## Rb₄BaV₅O₁₅ in C2/m
PBE+U results
largest spin moment on one atom: 0.760 μB